Computed values

formula  symmetry  system  functional  remark  result
pristine palladium (111) substrate  -  Si atom (in SiH; bonded to H, and to 3 Pd of the surface) of the adsorbed product of the step SiH4 → SiH3* + H*, adsorbed at a surface density of 0.95 × 10¹⁴ per cm²  r2SCAN on r2SCAN+rVV10 geometries  the product may have lower forms  Bader charge of Si (ground state) 2.03 e; Bader charge of Si (with the core hole, counting its charge) 0.75 e; adsorbate's gain of Bader electrons with the core hole (which overstates the charge transfer) 1.94
BAs (F-43m) with Ge on 3.12% of the B sites (1.1×10²¹ cm⁻³)  -  periodic array of neutral dopants, at the undoped r2SCAN lattice  DFT (r2SCAN)  not checked against measurements  change from spin-orbit coupling in the Fermi level's depth in the band (undoped host with as many electrons in rigid bands) 0.000 eV
aqueous reaction NH2OH + H16Si10 (SMILES [SiH2]1[SiH]2[SiH2][SiH]3[SiH2][SiH]1[SiH2][SiH]([SiH2]2)[SiH2]3) → H19NOSi10 (SMILES NO[SiH]1[SiH2][SiH]2[SiH2][SiH]([SiH3])[SiH2][SiH]([SiH2]1)[SiH2]2)  -  pure water as a continuum only, non-dissociated solutes at 1 mol/L  ωB97M-V/SMD//B3LYP-D4  checked against only a few measurements  Gibbs energy of reaction at 25 °C -16.7 kJ/mol; electronic energy of reaction -53.1 kJ/mol
bare monoclinic ZrO2(001)  -  ordered monolayer of the amine C10H6F17N (R-NH2 → RNH2*, R = 1H,1H,2H,2H-perfluorodecyl), 3.73 molecules per nm², 1 per cell  rev-vdW-DF2  not checked against measurements; the surface may rebuild to a lower form  reaction energy per molecule (from the uncoated surface and the gas, negative if favourable) -2.03 eV; reaction energy per area (from the uncoated surface and the gas, negative if favourable) -7.6 eV/nm²
monoclinic Ga₂O₃  -  sulfur-vacancy pair (S_{O}–V_{Ga}), CN(Ga site) = 4 O at 1.84 Å on average, CN(O site) = 3 Ga at 1.87 Å on average, total moment 0 μ_B in the +3 charge state and 1 μ_B in the +2 charge state  DFT (r2SCAN)  it has rearranged away from the named sites; the same atoms are lower as another defect; one charge is never the lowest (negative U); such values missed their lab check  relaxation energy (charge +3, from the geometry of charge +2) 1.53 eV
an O vacancy with added N near the interface of amorphous HfO2 on amorphous In3GaZn2O8  -  0.1 Å into the amorphous HfO2 from interface 1  TASK  one site in one model; includes a wider rearrangement of the stack; the same calculation in HSE06 missed its lab check  transition level above valence band of amorphous In3GaZn2O8 (+5/+4) 0.71 eV; transition level above valence band of amorphous In3GaZn2O8 (+5/+1) 0.56 eV
a 6-atom In cluster on α-cristobalite SiO2(101) with 2.4 OSiMe3 and 2.4 OH per nm²  -  lowest form found, unreacted with the surface  r2SCAN+rVV10  this method missed its lab check; an atom lies within the surface; may include a change of the surface itself; includes the cost of raising sunken adatoms to the surface  binding energy per atom against isolated adatoms (positive if bound) 1.04 eV
regular indium–oxygen bond near the interface of Al₂O₃ on cation-terminated In₀.₅Ga₀.₅As(001)  -  0.5 Å into the amorphous Al2O3 from interface 1, the upper cation-terminated (001) face of In0.5Ga0.5As against Al2O3, total charge 0, reaction: In-O + H2O → In-OH + H-O  RPBE  one path at one site in one model; not checked against measurements  forward barrier 0.46 eV
GaN(0001) with three Cl for every four top Ga atoms  -  one impact of a neutral 50 eV Ar atom, θin = 0°, aimed 0.1 Å from the topmost atom, here Cl, along a line 0.13 Å from Cl 2.1 Å above the top and 0.40 Å from Ga in the top level, surface at 0 K, depth below the host's top atom, negative if above  r2SCAN molecular dynamics  one trajectory, not a mean  kinetic energy of the slab (at 0.8 fs) 0.00 eV; kinetic energy of the slab (at 5 fs) 0.00 eV; kinetic energy of the slab (at 9.2 fs) 0.01 eV; kinetic energy of the slab (at 13.5 fs) 0.37 eV; kinetic energy of the slab (at 18.8 fs) 10.99 eV; kinetic energy of the slab (at 20.1 fs) 17.86 eV
a-InZnO (In:Zn = 1:2)  -  Zn atom (bonded to 4 O and 1 H; to 5 O without the defect; 1.99 Å from the defect) at an O vacancy holding two H (charge +2; as one H on metal and a hydroxyl; the missing O was bonded to 1 In and 3 Zn; nearest metals Zn at 1.7 Å, In at 1.9 Å, Zn at 2.2 Å, Zn at 2.7 Å and In at 3.3 Å)  DFT (r2SCAN)  not checked against measurements; a learned potential made the glass; without the cell's charged background, about 0.2 eV higher per unit of positive charge; with the core hole its sign may differ  initial-state Zn 1s binding-energy shift (relative to its element's mean in the defect-free film) 0.58 eV; initial-state Zn 1s binding-energy shift (relative to the same atom without the defect) 0.42 eV
N₂O* dissociation to N₂* + O* on Cl/Ir(111) with 7.8 Cl atoms/nm²  -  simulation cell of 1.03 nm² in the surface plane  rev-vdW-DF2  not checked against measurements; the layer rearranges into a higher form than its reference, and a lower one may exist; the search may have missed a lower arrangement of the layer  reaction energy (each species adsorbed separately) -1.44 eV
a-InGaO (In:Ga = 1:1)  -  O atom (bonded to 2 In and 1 Ga; 2.39 Å from the defect) at an O vacancy holding one H (charge -1; as H on metal; the missing O was bonded to 3 In and 1 Ga; nearest metals Ga at 1.5 Å, In at 2.4 Å, In at 2.4 Å, In at 2.5 Å and Ga at 3.6 Å)  DFT (r2SCAN)  such values missed their lab check; a learned potential made the glass; it may ionize in a larger cell; metals trap two of the electrons, and in HSE06 such forms are almost never as stable as charge +1  quadrupole coupling C_Q of ¹⁷O 5.47 MHz; field-gradient asymmetry η 0.65
cyclo[CH₂CH₂CHCHCH₂CHCHCH]* on Al/Cu-terminated θ CuAl₂ (101)  -  -  rev-vdW-DF2  -  shortest bond from adsorbate C to surface Al 2.03 Å; shortest bond from adsorbate C to surface Cu 2.31 Å; longest C-C bond length within the adsorbate 1.55 Å
reaction Al(iPr-amd)I* → Al(iPr-amd)* + I* on Al/Cu-terminated η2-CuAl(001) (axes b < c < a)  -  iPr-amd: N,N'-diisopropylacetamidinate  r2SCAN+rVV10//rev-vdW-DF2  the same calculation in rev-vdW-DF2 missed its lab check; the top lies below the separated reactants or products  activation barrier from the adsorbed reactant 0.63 eV
AlN  -  germanium-vacancy pair (Ge_{Al}–V_{Al}), charge 0, spin 1, about C1 symmetry, nucleus: Ge with 4 N at 1.79 to 1.90 Å, part of the defect, 3.75 Å from the atom with the most spin  DD-PBE0 on HSE06 geometries  the isotropic part lacks core polarization  isotropic ⁷³Ge hyperfine coupling a 0.33 MHz; axial ⁷³Ge hyperfine coupling b (A∥ = a + 2b) 0.03 MHz
transfer of one hydrogen atom from CH₃CCH* to the surface, leaving CH₃CC*, on NiAl(110) (Al/Ni-terminated, 5.3 preadsorbed Al(CH₃)/nm²)  -  simulation cell of 0.94 nm² in the surface plane  harmonic transition-state theory on RPBE//rev-vdW-DF2  the layer rearranges into a higher form than its reference, and a lower one may exist  log10 of the forward rate constant in s⁻¹ (200 °C) -2.2; log10 of the forward rate constant in s⁻¹ (300 °C) 0.7; log10 of the forward rate constant in s⁻¹ (400 °C) 2.8; log10 of the backward rate constant in s⁻¹ (300 °C, per site at unit coverages) 1.4
theta-Al₂O₃  -  nitrogen substitutional on oxygen, oxygen site having 3 aluminum neighbours, mean distance 1.79 Å, excess of spin-up over spin-down worth 0 μB at charge +1 and 1 μB at charge 0  HISS + one-dimensional multiphonon theory with HSE06 coupling  a lower electronic state was found; from an extrapolated curve; such values missed their lab check badly, and real capture can be far faster  direct multiphonon capture cross-section at 300 K (electron capture at charge +1) 1.2e-14 cm²
amorphous In-Ga-Zn-O (In:Ga:Zn = 5:1:6)  -  O atom (neighbours Zn at 1.95 Å (which has 4 O), Zn at 1.98 Å (4 O), In at 2.13 Å (5 O), Zn at 2.21 Å (4 O); 2.35 Å from the defect) at an O vacancy (charge +2; the missing O was bonded to 2 In and 2 Zn; nearest metals In at 2.2 Å, Zn at 2.5 Å, Zn at 2.5 Å, Zn at 2.9 Å and Zn at 3.2 Å), broadening = 1 eV, energy calibrated to expt. ZnO peak  r2SCAN with half a core hole  such values missed their lab check; a learned potential made the glass; includes a lasting rearrangement of the glass  onset of the O K-edge absorption (where the cross-section reaches 0.25 Mb) 531.52 eV; centroid of the O K-edge absorption (over 528 to 548 eV) 538.24 eV; peak energy of the O K-edge absorption (1st of 3 peaks) 534.6 eV; peak energy of the O K-edge absorption (2nd of 3 peaks) 536.7 eV; peak energy of the O K-edge absorption (3rd of 3 peaks) 546.9 eV
vacancy-compensated K-doped Pca2₁ Hf₀.₅Zr₀.₅O₂, K on 6.25% of cation sites and vacancies on 4.69% of O sites  -  no applied stress, one SQS realization with cell contents Hf₁₅Zr₁₅K₂O₆₁  r2SCAN+rVV10  a more distorted form of the stress-free polar phase is lower  mean Born effective charge of K 1.24 e; mean Born effective charge of Hf 5.18 e; mean Born effective charge of Zr 5.21 e; mean Born effective charge of O -2.60 e
Ni₂Si  Pnma  vacancy-mediated migration of zinc, Ni-site species + V_Ni pair, cell setting with b < a < c  PBEsol on r2SCAN geometries  not checked against measurements  solute-vacancy binding energy (positive if they attract) 0.17 eV
reaction Ru(cod)(CO)3* → Ru(cod)(CO)2* + CO* on Ru(0001) precovered with 7.5 O per nm²  -  1.59 nm² cell, cod: 1,5-cyclooctadiene  harmonic transition-state theory on RPBE//rev-vdW-DF2  a ligand is bound by another atom than usual; the barrier may be far too high, as the path may not begin at the reactant's lowest pose; may be too fast, as any rise to the separated fragments isn't counted  log10 of the forward rate constant in s⁻¹ (200 °C) 9.3; log10 of the forward rate constant in s⁻¹ (300 °C) 10.0; log10 of the forward rate constant in s⁻¹ (400 °C) 10.5
supported Zn_4 cluster on a single layer of MoS₂  -  adsorbed without reacting with the surface  HSE06+D3(BJ)//r2SCAN+rVV10  the same calculation in r2SCAN+rVV10 missed its lab check  energy of the heaped or upright form less the flat-lying form 0.06 eV
MgAl2O4 spinel  Fd-3m  Ni on Al's site  hybrid DFT (HSE06)  a charge may not be stable; a further charge may be stable; this method missed its lab check  lowest stable charge -2 e
reaction Rh(EtCp)(chd)* → Rh(cyclo[CH2CHCHCHCHCH])(EtCp)* + H* on Rh(100)  -  chd: 1,3-cyclohexadiene  harmonic transition-state theory on r2SCAN+rVV10//rev-vdW-DF2  the same calculation in rev-vdW-DF2 missed its lab check on barriers; an adsorbate's ring lies on the surface, and has nearly left its metal; a lower path, on which other bonds change too, may exist  log10 of the backward rate constant in s⁻¹ (300 °C, per site at unit coverages) -30.8
freestanding (111) membrane of 5 cation layers taken from the rhombohedral R3 polymorph of HfO₂  -  indexed on a 5.1 × 5.1 × 5.1 Å cell, with 2 × (O replaced by 2 F) on each face per 44 Å² cell, faces named by its polarization as cut  PBEsol on r2SCAN+rVV10 geometries  not checked against measurements; the film left that phase as it relaxed, and what it became depends on the search  excess energy per surface area (mean of both faces, relative to the crystal and free HF and H2O at 0 K) -0.511 J/m²; energy relative to the bulk monoclinic (P21/c) phase and free HF and H2O at 0 K 51.9 meV per cation; vacuum level at the polarization's positive face minus that at its negative face 0.00 eV
atomic Na on a single PtS₂ sheet (1T polytype, isolated adatom)  -  -  HSE06//r2SCAN+rVV10  the same calculation in r2SCAN+rVV10 missed its lab check on barriers; the program warned about an electronic state; may depend on the cell and k-mesh  hopping diffusion barrier in the easiest direction 0.089 eV
diamond cubic Si  Fd-3m  Bi on Si's site next to C on Si's site, in its lowest form at each charge  DD-r2SCAN  -  lowest principal value of the elastic dipole (positive if it expands the crystal) (charge -1, Fermi level at the valence band top) -9.9 eV; middle principal value of the elastic dipole (positive if it expands the crystal) (charge -1, Fermi level at the valence band top) -9.9 eV; highest principal value of the elastic dipole (positive if it expands the crystal) (charge -1, Fermi level at the valence band top) 8.1 eV
MgO  -  fluorine-titanium pair (F_{O}–Ti_{Mg}), charge +1, spin 1, about C4v symmetry, nucleus: Ti with 5 O at 2.13 to 2.16 Å and 1 F at 2.24 Å, part of the defect and with the most spin  r2SCAN on HSE06 geometries  -  net spin on the atom (in its Voronoi cell) 1.671 electrons
diffusion of the pair of substitutional S and a vacancy on Al sites along the coincidence interface of Al3Sc(111) with Ti-terminated TiN(111)  -  commensurate 1:4 interface supercell, rotated 0°, TiN strained -3.4%/-3.4%  DFT (r2SCAN)  this method missed its lab check; an idealized interface  migration barrier (along [10-1]) 1.43 eV; migration barrier (along [-12-1]) 1.43 eV; migration barrier in the easiest direction minus the bulk's 0.03 eV; migration barrier in the easiest direction minus the bulk's, plus the segregation energy -0.44 eV
gaseous Zn(GeH3)Cl  -  name: chloro(germyl)zinc  G0W0@ωB97X-D3(BJ)//ωB97X-D3(BJ)  not checked against measurements  binding energy of occupied level 8 (counted from the highest, with levels of like energy grouped) 24.3 eV
a-InZnO (In:Zn = 5:1)  -  In atom (bonded to 5 O; 3.46 Å from the defect) at interstitial H (charge -1; as a hydroxyl; nearest metals In at 2.4 Å, In at 2.7 Å, In at 2.8 Å, In at 2.8 Å and Zn at 3.2 Å)  LAK on r2SCAN geometries  such values missed their lab check, which had only other elements; a learned potential made the glass; it may ionize in a larger cell; metals trap two of the electrons, and in HSE06 such forms are almost never as stable as charge +1; includes a lasting rearrangement of the glass; the sign means little, as η is near 1  quadrupole coupling C_Q of ¹¹⁵In -101 MHz
4H-SiC(0001), with one H on each top Si atom  -  etch step (*C)3SiH + Cl(g) → (*C)3Si• + HCl(g) (Cl• taking H), 0.98 nm² cell  r2SCAN+rVV10  on the hexagonally stacked one of this polytype's two terraces; without the halogen atom's spin-orbit coupling  zero-point correction to the reaction energy (from the separated reactants to the separated products) -0.06 eV